Calculated properties

[r2SCAN meta-GGA] ErRh3B2 [P6/mmm]: per-atom electron population of the occupied Er(5d) states = 2.0, occupied Er 5d band center relative to the Fermi level = -3.00 eV, per-atom electron population of the occupied Rh(4d) states = 8.2, occupied Rh 4d band center relative to the Fermi level = -3.35 eV, per-atom electron population of the occupied B(2p) states = 2.4, occupied B 2p band center relative to the Fermi level = -4.39 eV